DFT results

Q: What does AMSET without the carriers' screening of phonons (r2SCAN's bands fitted to HSE06's, with spin-orbit coupling) give for Sr4PtAs2 [I-42d, #122] (temperature: 900, bands: hse06, carriers: electrons, doping: 19)?
A: The Seebeck coefficient calculated with AMSET at 900 K and an electron concentration of 10¹⁹ cm⁻³ is -518 μV K⁻¹, the AMSET-calculated power factor (PF) at 900 K, maximised over electron concentration is 9.2 μW/(cm K²), the peak n-type thermoelectric power factor S²σ at 900 K along the most favorable axis, from AMSET is 20.7 μW/(cm K²), the AMSET n-type PF_best/PF_worst at 900 K and the optimal doping for the best axis is 6.1 and the maximum n-type thermoelectric figure of merit at 900 K for an assumed κ_L is 0.71.

Q: What does AMSET without the carriers' screening of phonons (r2SCAN's bands fitted to HSE06's, with spin-orbit coupling) give for Cu4TiSe4 [R3m, #160] (temperature: 900, bands: hse06, carriers: electrons, doping: 19)?
A: The Seebeck coefficient calculated with AMSET at 900 K and an electron concentration of 10¹⁹ cm⁻³ is -293 μV K⁻¹, the AMSET-calculated power factor (PF) at 900 K, maximised over electron concentration is 17.7 μW/(cm K²), the peak n-type thermoelectric power factor S²σ at 900 K along the most favorable axis, from AMSET is 20.0 μW/(cm K²), the AMSET n-type PF_best/PF_worst at 900 K and the optimal doping for the best axis is 1.2 and the maximum n-type thermoelectric figure of merit at 900 K for an assumed κ_L is 0.94.

Q: What does AMSET without the carriers' screening of phonons (r2SCAN's bands fitted to HSE06's, with spin-orbit coupling) give for SnGe2Te3 [Cm, #8]?
A: The Seebeck coefficient calculated with AMSET at 900 K and an electron concentration of 10¹⁹ cm⁻³ is -352 μV K⁻¹, the intrinsic electron–polar-phonon scattering rate at 900 K is 47.5 per ps, the polar optical phonon (POP) fraction of intrinsic electron scattering at 900 K is 70 % and the electrical conductivity at an electron concentration of 10¹⁹ cm⁻³ and 900 K (AMSET) is 215 S/cm.

Task: estimate the AMSET without the carriers' screening of phonons (r2SCAN's bands fitted to HSE06's, with spin-orbit coupling) result for demicheleite-(I) (BiSI) [Pnma] (temperature: 900, bands: hse06, carriers: electrons, doping: 19).
Answer: Seebeck coefficient calculated with AMSET at 900 K and an electron concentration of 10¹⁹ cm⁻³ -466 μV K⁻¹, AMSET-calculated power factor (PF) at 900 K, maximised over electron concentration 3.7 μW/(cm K²), peak n-type thermoelectric power factor S²σ at 900 K along the most favorable axis, from AMSET 8.5 μW/(cm K²), AMSET n-type PF_best/PF_worst at 900 K and the optimal doping for the best axis 11.5 and maximum n-type thermoelectric figure of merit at 900 K for an assumed κ_L 0.30

Task: estimate the AMSET without the carriers' screening of phonons (r2SCAN's bands fitted to HSE06's, with spin-orbit coupling) result for Cu2O3 [Fdd2, #43] (temperature: 900, bands: hse06, carriers: electrons, doping: 19).
Answer: Seebeck coefficient calculated with AMSET at 900 K and an electron concentration of 10¹⁹ cm⁻³ -541 μV K⁻¹, AMSET-calculated power factor (PF) at 900 K, maximised over electron concentration 80.4 μW/(cm K²), peak n-type thermoelectric power factor S²σ at 900 K along the most favorable axis, from AMSET 115.3 μW/(cm K²), AMSET n-type PF_best/PF_worst at 900 K and the optimal doping for the best axis 2.4 and maximum n-type thermoelectric figure of merit at 900 K for an assumed κ_L 2.93

Q: What does AMSET without the carriers' screening of phonons (r2SCAN's bands fitted to HSE06's, with spin-orbit coupling) give for sulvanite-type Cu3TaTe4 (temperature: 900, bands: hse06, carriers: electrons, doping: 19)?
A: The Seebeck coefficient calculated with AMSET at 900 K and an electron concentration of 10¹⁹ cm⁻³ is -544 μV K⁻¹, the AMSET-calculated power factor (PF) at 900 K, maximised over electron concentration is 41.5 μW/(cm K²), the peak n-type thermoelectric power factor S²σ at 900 K along the most favorable axis, from AMSET is 41.5 μW/(cm K²), the AMSET n-type PF_best/PF_worst at 900 K and the optimal doping for the best axis is 1.0 and the maximum n-type thermoelectric figure of merit at 900 K for an assumed κ_L is 2.14.

Q: What does AMSET without the carriers' screening of phonons (r2SCAN's bands fitted to HSE06's, with spin-orbit coupling) give for K4CdGa12Sb6P4 [I-43m] (temperature: 900, bands: hse06, carriers: electrons, doping: 19)?
A: The Seebeck coefficient calculated with AMSET at 900 K and an electron concentration of 10¹⁹ cm⁻³ is -437 μV K⁻¹, the AMSET-calculated power factor (PF) at 900 K, maximised over electron concentration is 58.1 μW/(cm K²), the peak n-type thermoelectric power factor S²σ at 900 K along the most favorable axis, from AMSET is 58.1 μW/(cm K²), the AMSET n-type PF_best/PF_worst at 900 K and the optimal doping for the best axis is 1.0 and the maximum n-type thermoelectric figure of merit at 900 K for an assumed κ_L is 1.90.

Q: What does AMSET without the carriers' screening of phonons (r2SCAN's bands fitted to HSE06's, with spin-orbit coupling) give for CaMo2O4 [P-1, #2] (temperature: 900, bands: hse06, carriers: electrons, doping: 19)?
A: The Seebeck coefficient calculated with AMSET at 900 K and an electron concentration of 10¹⁹ cm⁻³ is -565 μV K⁻¹, the AMSET-calculated power factor (PF) at 900 K, maximised over electron concentration is 11.8 μW/(cm K²), the peak n-type thermoelectric power factor S²σ at 900 K along the most favorable axis, from AMSET is 29.1 μW/(cm K²), the AMSET n-type PF_best/PF_worst at 900 K and the optimal doping for the best axis is 9.6 and the maximum n-type thermoelectric figure of merit at 900 K for an assumed κ_L is 0.79.

Q: What does AMSET without the carriers' screening of phonons (r2SCAN's bands fitted to HSE06's, with spin-orbit coupling) give for Mg11SnAs8 [P-3m1, #164] (temperature: 900, bands: hse06, carriers: electrons, doping: 19)?
A: The Seebeck coefficient calculated with AMSET at 900 K and an electron concentration of 10¹⁹ cm⁻³ is -383 μV K⁻¹, the AMSET-calculated power factor (PF) at 900 K, maximised over electron concentration is 17.6 μW/(cm K²), the peak n-type thermoelectric power factor S²σ at 900 K along the most favorable axis, from AMSET is 22.4 μW/(cm K²), the AMSET n-type PF_best/PF_worst at 900 K and the optimal doping for the best axis is 3.1 and the maximum n-type thermoelectric figure of merit at 900 K for an assumed κ_L is 0.93.

Q: What does AMSET without the carriers' screening of phonons (r2SCAN's bands fitted to HSE06's, with spin-orbit coupling) give for MgTe [R-3m, #166] (temperature: 900, bands: hse06, carriers: electrons, doping: 19)?
A: The Seebeck coefficient calculated with AMSET at 900 K and an electron concentration of 10¹⁹ cm⁻³ is -401 μV K⁻¹, the AMSET-calculated power factor (PF) at 900 K, maximised over electron concentration is 9.9 μW/(cm K²), the peak n-type thermoelectric power factor S²σ at 900 K along the most favorable axis, from AMSET is 14.6 μW/(cm K²), the AMSET n-type PF_best/PF_worst at 900 K and the optimal doping for the best axis is 21.1 and the maximum n-type thermoelectric figure of merit at 900 K for an assumed κ_L is 0.59.

Q: What does AMSET without the carriers' screening of phonons (r2SCAN's bands fitted to HSE06's, with spin-orbit coupling) give for gamma′-V2O5 (temperature: 900, bands: hse06, carriers: electrons, doping: 19)?
A: The Seebeck coefficient calculated with AMSET at 900 K and an electron concentration of 10¹⁹ cm⁻³ is -551 μV K⁻¹, the AMSET-calculated power factor (PF) at 900 K, maximised over electron concentration is 3.9 μW/(cm K²), the peak n-type thermoelectric power factor S²σ at 900 K along the most favorable axis, from AMSET is 10.0 μW/(cm K²), the AMSET n-type PF_best/PF_worst at 900 K and the optimal doping for the best axis is 12.7 and the maximum n-type thermoelectric figure of merit at 900 K for an assumed κ_L is 0.31.